Calculated properties

- gas-phase reaction CH3CH2N(CH3)CH3 → CH3CH2NCH3 + CH3: r²SCAN+rVV10//PBE0-D3(BJ) (remark: not checked against measurements) enthalpy of reaction at 298 K 287.1 kJ/mol
- gas-phase abstraction Al(CH3CH(CH3)O)(CH3)2 + Br → Al(CH3CH(CH3)O)(CH2)(CH3) + HBr: r²SCAN-D4//ωB97X-D3(BJ) ΔH_rxn at 298 K 32.3 kJ/mol